DFT results

thortveitite-type Y₂Si₂O₇ by DFT-PBEsol -> theoretical largest gap near E_F 4.847 eV, theoretical occupied-unoccupied gap 4.847 eV
HfGeO4 [I41/a], neutral Ge vacancy, 24-atom cell by PBE0@PBE -> theoretical largest gap near E_F 3.441 eV, theoretical occupied-unoccupied gap 2.745 eV, net spin magnetisation per cell 4 μ_B, maximum site-projected spin moment 0.430 μ_B